DFT results

Task: estimate the LAK result for InAl2P2Sb (Cm) (remark: doubtful).
Answer: hole mass (harmonic mean over directions) 0.271 m_e

Q: What does r2SCAN meta-GGA give for ordered K0.5Li0.5NbO3 (R3) (remark: doubtful)?
A: The hole mass (harmonic mean over directions) is 2.305 m_e.

Q: What does GGA-PBEsol give for ordered MgS0.2Te0.8 (R3m)?
A: The hole mass (harmonic mean over directions) is 0.473 m_e.

Task: estimate the vdW-DF result for ordered Cs0.5K0.5ZnP (P-3m1).
Answer: hole mass (harmonic mean over directions) 0.172 m_e

Task: estimate the DFT-LDA result for KAlS2 (R-3m).
Answer: hole mass (harmonic mean over directions) 0.725 m_e, shear modulus (Hill average) 38.76 GPa, Young's modulus (Hill average) 97.00 GPa, elastic constant C11 121.3 GPa and elastic constant C12 43.68 GPa

Q: What does TASK give for HfZr4S3Se7 (P3m1)?
A: The hole mass (harmonic mean over directions) is 0.341 m_e.

Task: estimate the r2SCAN meta-GGA result for Zn5Se4Te (R3m).
Answer: hole mass (harmonic mean over directions) 0.314 m_e

Task: estimate the MS2 result for ordered In0.4Ga0.4Al0.2As (R3m) (remark: doubtful: the gap is so narrow that the bands may be inverted).
Answer: hole mass (harmonic mean over directions) 0.080 m_e

Task: estimate the DFT-LDA result for BaCaY4O8 (F-43m).
Answer: hole mass (harmonic mean over directions) 1.711 m_e

Q: What does r2SCAN meta-GGA give for Hg2AlGa3Se4 (Cm)?
A: The hole mass (harmonic mean over directions) is 0.445 m_e, the highest zone-centre vibration of the computed cell is 401.4 cm⁻¹ and the energy of mixing from HgGa2Se2 and HgAl2Se2 in the C2/m structure is -6.222 meV/atom.

Q: What does HSE06 hybrid DFT give for ordered KAuI0.5Cl1.5 (Cm)?
A: The hole mass (harmonic mean over directions) is 2.583 m_e.

Q: What does GGA-PBEsol give for NaBi2TaO6 (R3) (remark: doubtful)?
A: The hole mass (harmonic mean over directions) is 2.488 m_e.

Q: What does r2SCAN meta-GGA give for ScNbO4 (C2/m)?
A: The hole mass (harmonic mean over directions) is 5.795 m_e, the shear modulus (Hill average) is 54.28 GPa, the Young's modulus (Hill average) is 146.8 GPa, the energy relative to the P2/c structure is 22.79 meV/atom and the Poisson's ratio (Hill average) is 0.353.

Task: estimate the rMGGAC result for ordered Mg0.25Cd0.75S0.5Te0.25Se0.25 (Cm).
Answer: hole mass (harmonic mean over directions) 0.486 m_e

Q: What does EV93 give for B2NP (Pmn21)?
A: The hole mass (harmonic mean over directions) is 0.366 m_e.

Q: What does LDA+U give for Sr2AlBiO6 (I4/m) (remark: doubtful)?
A: The hole mass (harmonic mean over directions) is 1.736 m_e.